Formula & Space group & Method & Density [g/cm³] & Cohesive energy [eV/atom] \\
\hline
orthorhombic Cs₂SrHgSb₂ & Pmc2₁ & r²SCAN+rVV10 & 5.99 & 2.36 \\